DFT results

Al5N2P2Sb (I-4m2) by PET-OMat-S (machine-learned potential) => mean atomic volume 17 Å^3/atom